[a collision-limit estimate on r2SCAN-D4//PBE0-D3(BJ)] gas-phase reaction NbCl5(NMe3) → NbCl5 + NMe3 (remark: not checked against measurements): log₁₀ of the upper-bound high-pressure-limit rate coefficient in s⁻¹ at 200 °C = 10.2, log₁₀ of the upper-bound high-pressure-limit rate coefficient in s⁻¹ at 300 °C = 11.8, log₁₀ of the upper-bound high-pressure-limit rate coefficient in s⁻¹ at 400 °C = 12.8
[a collision-limit estimate on PBE0-D3(BJ)] gas-phase reaction Cu(NH2) → Cu + NH2 (remark: not checked against measurements): log₁₀ of the upper-bound high-pressure-limit rate coefficient in s⁻¹ at 200 °C = -10.6, log₁₀ of the upper-bound high-pressure-limit rate coefficient in s⁻¹ at 300 °C = -6.0, log₁₀ of the upper-bound high-pressure-limit rate coefficient in s⁻¹ at 400 °C = -2.8
[a collision-limit estimate on ωB97M-V//PBE0-D3(BJ)] the gas-phase reaction Rh(C5Me5)(cod) → Rh(C5Me5) + cod, cod: 1,5-cyclooctadiene (remark: not checked against measurements): log₁₀ of the upper-bound high-pressure-limit rate coefficient in s⁻¹ at 200 °C = -18.2, log₁₀ of the upper-bound high-pressure-limit rate coefficient in s⁻¹ at 300 °C = -11.3, log₁₀ of the upper-bound high-pressure-limit rate coefficient in s⁻¹ at 400 °C = -6.5
[a collision-limit estimate on ωB97M(2)//PBE0-D3(BJ)] gas-phase reaction [PbI2]2 → 2 PbI2 (remark: not checked against measurements): log₁₀ of the upper-bound high-pressure-limit rate coefficient in s⁻¹ at 200 °C = 6.2, log₁₀ of the upper-bound high-pressure-limit rate coefficient in s⁻¹ at 300 °C = 8.5, log₁₀ of the upper-bound high-pressure-limit rate coefficient in s⁻¹ at 400 °C = 10.2
[a collision-limit estimate on CCSD(T)//PBE0-D3(BJ)] the gas-phase reaction Cd(NMe2)2 → Cd(NMe2) + NMe2 (remark: not checked against measurements; a large T1 diagnostic): log₁₀ of the upper-bound high-pressure-limit rate coefficient in s⁻¹ at 200 °C = -4.2, log₁₀ of the upper-bound high-pressure-limit rate coefficient in s⁻¹ at 300 °C = 0.0, log₁₀ of the upper-bound high-pressure-limit rate coefficient in s⁻¹ at 400 °C = 3.0
[a collision-limit estimate on ωB97M(2)//PBE0-D3(BJ)] the gas-phase reaction ScCl2(NCO) → ScCl2 + NCO (remark: not checked against measurements): log₁₀ of the upper-bound high-pressure-limit rate coefficient in s⁻¹ at 200 °C = -37.4, log₁₀ of the upper-bound high-pressure-limit rate coefficient in s⁻¹ at 300 °C = -27.7, log₁₀ of the upper-bound high-pressure-limit rate coefficient in s⁻¹ at 400 °C = -20.9
[a collision-limit estimate on CCSD(T)//PBE0-D3(BJ)] gas-phase reaction TaMeCl4 → TaMeCl3 + Cl (remark: not checked against measurements): log₁₀ of the upper-bound high-pressure-limit rate coefficient in s⁻¹ at 200 °C = -23.2, log₁₀ of the upper-bound high-pressure-limit rate coefficient in s⁻¹ at 300 °C = -16.1, log₁₀ of the upper-bound high-pressure-limit rate coefficient in s⁻¹ at 400 °C = -11.1
[a collision-limit estimate on CCSD(T)//PBE0-D3(BJ)] the gas-phase reaction [Ga(OH)]2 → 2 Ga(OH) (remark: not checked against measurements): log₁₀ of the upper-bound high-pressure-limit rate coefficient in s⁻¹ at 200 °C = 5.7, log₁₀ of the upper-bound high-pressure-limit rate coefficient in s⁻¹ at 300 °C = 7.8, log₁₀ of the upper-bound high-pressure-limit rate coefficient in s⁻¹ at 400 °C = 9.3
[a collision-limit estimate on ωB97M(2)//PBE0-D3(BJ)] gas-phase reaction [Ba(NMe2)2]2 → 2 Ba(NMe2)2 (remark: not checked against measurements): log₁₀ of the upper-bound high-pressure-limit rate coefficient in s⁻¹ at 200 °C = -5.5, log₁₀ of the upper-bound high-pressure-limit rate coefficient in s⁻¹ at 300 °C = -1.2, log₁₀ of the upper-bound high-pressure-limit rate coefficient in s⁻¹ at 400 °C = 1.8
[a collision-limit estimate on ωB97M(2)//PBE0-D3(BJ)] gas-phase reaction InH3(AsH3) → InH3 + AsH3 (remark: not checked against measurements): log₁₀ of the upper-bound high-pressure-limit rate coefficient in s⁻¹ at 200 °C = 12.0, log₁₀ of the upper-bound high-pressure-limit rate coefficient in s⁻¹ at 300 °C = 12.6, log₁₀ of the upper-bound high-pressure-limit rate coefficient in s⁻¹ at 400 °C = 13.0
[a collision-limit estimate on r2SCAN-D4//PBE0-D3(BJ)] gas-phase reaction TaCl(OH)4 → TaCl(OH)3 + OH (remark: not checked against measurements): log₁₀ of the upper-bound high-pressure-limit rate coefficient in s⁻¹ at 200 °C = -31.7, log₁₀ of the upper-bound high-pressure-limit rate coefficient in s⁻¹ at 300 °C = -22.8, log₁₀ of the upper-bound high-pressure-limit rate coefficient in s⁻¹ at 400 °C = -16.5
[a collision-limit estimate on r2SCAN-D4//PBE0-D3(BJ)] gas-phase reaction ZrCl2(OiPr)2 → ZrCl(OiPr)2 + Cl (remark: not checked against measurements): log₁₀ of the upper-bound high-pressure-limit rate coefficient in s⁻¹ at 200 °C = -37.9, log₁₀ of the upper-bound high-pressure-limit rate coefficient in s⁻¹ at 300 °C = -28.3, log₁₀ of the upper-bound high-pressure-limit rate coefficient in s⁻¹ at 400 °C = -21.5